{"formula": "Li2TaNbO6", "sg": "R3", "case": "R3 order with 50% unlike pairs", "xc": "r²SCAN+rVV10", "computed bandgap energy [eV]": 3.04}